{"formula": "AgPS", "sg": "Pnma, No. 62", "case": "tellurium substituting for sulfur (TeS), 1 in 8", "xc": "DFT (PBEsol)", "average DOS within approximately ±0.4 eV of the Fermi level [states/eV per atom]": 0.114}
{"formula": "Mn2CoSn", "sg": "F-43m", "case": "Cr substituting for Mn (next to 4 Mn and 4 Sn), 1 in 16", "xc": "DFT (r2SCAN)", "remark": "doubtful: the run may have ended in a false, metastable or unconverged electronic or spin state", "average DOS within approximately ±0.4 eV of the Fermi level [states/eV per atom]": 0.380, "spin polarisation in the vicinity of the Fermi level [%]": -3.80, "net spin magnetisation per cell [μB]": 71, "maximum site-projected spin moment [μB]": 3.914}
{"formula": "MoWTaP3", "sg": "R3, No. 146", "case": "titanium substituting for tantalum (TiTa), 1 in 4", "xc": "DFT (PBEsol)", "average DOS within approximately ±0.4 eV of the Fermi level [states/eV per atom]": 0.448}
{"formula": "Sn3P4", "sg": "R-3m, No. 166", "xc": "DFT (PBEsol)", "average DOS within approximately ±0.4 eV of the Fermi level [states/eV per atom]": 0.299}
{"formula": "TiWP2", "sg": "P-3m1", "case": "Mo substituting for W, 1 in 9", "xc": "AM05", "average DOS within approximately ±0.4 eV of the Fermi level [states/eV per atom]": 0.474}
{"formula": "Pd3Mn", "sg": "P63/mmc, No. 194", "case": "neutral palladium-on-manganese antisite defect (PdMn), 24-atom cell", "xc": "DFT (PBEsol)", "average DOS within approximately ±0.4 eV of the Fermi level [states/eV per atom]": 1.131, "spin polarisation in the vicinity of the Fermi level [%]": 10.17, "net spin magnetisation per cell [μB]": 24.74, "maximum site-projected spin moment [μB]": 3.961}
{"formula": "hcp Y", "sg": "P63/mmc", "case": "Zr substituting for Y, 1 in 36", "xc": "DFT (PBEsol)", "average DOS within approximately ±0.4 eV of the Fermi level [states/eV per atom]": 1.625}
{"formula": "RhCrTi2", "sg": "P4/mmm, No. 123", "case": "neutral missing chromium atom (VCr), 32-atom cell", "xc": "DFT (r2SCAN)", "average DOS within approximately ±0.4 eV of the Fermi level [states/eV per atom]": 0.875}
{"formula": "AlGaCo4Ti2", "sg": "P4/mmm, No. 123", "case": "lead substituting for aluminum (PbAl), 1 in 4", "xc": "BEEF-vdW", "average DOS within approximately ±0.4 eV of the Fermi level [states/eV per atom]": 0.503, "spin polarisation in the vicinity of the Fermi level [%]": 52.30, "net spin magnetisation per cell [μB]": 9.005, "maximum site-projected spin moment [μB]": 0.786}
{"formula": "CaMg4Rh", "sg": "Pmma", "case": "neutral Mg-on-Ca antisite, 24-atom cell", "xc": "DFT (r2SCAN)", "average DOS within approximately ±0.4 eV of the Fermi level [states/eV per atom]": 0.483}
{"formula": "beta-ZrSi", "xc": "vdW-DF2", "average DOS within approximately ±0.4 eV of the Fermi level [states/eV per atom]": 0.351}
{"formula": "Pd5CrP", "sg": "P4/mmm, No. 123", "xc": "DFT-LDA", "average DOS within approximately ±0.4 eV of the Fermi level [states/eV per atom]": 0.700, "spin polarisation in the vicinity of the Fermi level [%]": 73.62, "maximum site-projected spin moment [μB]": 3.042}
{"formula": "ε-FeSi-type NiSi", "case": "beryllium substituting for silicon (BeSi), 25% Be", "xc": "vdW-DF3-opt2", "average DOS within approximately ±0.4 eV of the Fermi level [states/eV per atom]": 0.315}
{"formula": "NbHfO4", "sg": "P-421m, No. 113", "case": "neutral missing oxygen atom (VO) (next to 2 Hf and 1 Nb), 24-atom cell", "xc": "hybrid DFT (HSE06)", "remark": "doubtful: the run may have ended in a false, metastable or unconverged electronic or spin state", "average DOS within approximately ±0.4 eV of the Fermi level [states/eV per atom]": 0.268}
{"formula": "Ga4Zn3AuY2", "sg": "C222, No. 21", "case": "cadmium substituting for gallium (CdGa) (site 1 of 3), 1 in 12", "xc": "DFT (PBEsol)", "average DOS within approximately ±0.4 eV of the Fermi level [states/eV per atom]": 0.327}
{"formula": "CdPdCa", "sg": "Pnma, No. 62", "xc": "optB88-vdW", "average DOS within approximately ±0.4 eV of the Fermi level [states/eV per atom]": 0.414}